{"formula": "La2Fe2GeSi", "sg": "P4mm", "case": "Al substitutional on Si, substitution level 1/4", "xc": "HSE06", "electronic DOS in a window of about ±0.4 eV centered on the Fermi energy [states/eV per atom]": 0.653}
{"formula": "Mn3Al10", "sg": "P63/mmc", "case": "Si substitutional on Al (13-fold site), substitution level 1/20", "xc": "N12", "remark": "doubtful: it includes the strain energy of another functional's geometry", "substitution energy E_sub [eV]": 0.12}
{"formula": "CrIr3 (1 0 0)", "sg": "Pmmn", "case": "thickness t = 8.5 Å", "xc": "vdW-DF-C09", "calculated band gap E_g [eV]": 0.00}
{"formula": "PtSi (platinum silicide)", "case": "(100)-oriented film, approximately 8 Å thick", "xc": "r2SCAN", "work function φ [eV]": 5.04}
{"formula": "CsB3H8 (cesium octahydrotriborate)", "sg": "Cmcm", "case": "neutral H-site vacancy (site 1 of 3), 72 atoms per supercell", "xc": "LDA", "net μ_spin per cell [Bohr magnetons]": 1, "maximum local spin moment [Bohr magnetons]": 0.255}
{"formula": "A-type Y2O3", "sg": "P-3m1", "case": "(10-11) surface, 5.5 Å film", "xc": "HISS", "calculated band gap E_g [eV]": 2.81, "observed": "bulk Y2O3 (cubic, Ia-3): band gap = 5.6 eV"}
{"formula": "PaO2 (protactinium dioxide)", "sg": "Fm-3m", "case": "Nb substitutional on Pa, substitution level 1/8", "xc": "PET-OMat-S (machine-learned potential)", "substitution energy E_sub [eV]": 4.41}
{"formula": "Fe6SnSi", "sg": "P4/mmm", "case": "Sb substitutional on Sn, substitution level 1/4", "xc": "r2SCAN", "electronic DOS in a window of about ±0.4 eV centered on the Fermi energy [states/eV per atom]": 0.697, "spin polarisation of the electronic states near the Fermi level [%]": -42.87, "net μ_spin per cell [Bohr magnetons]": 54.01, "maximum local spin moment [Bohr magnetons]": 2.726}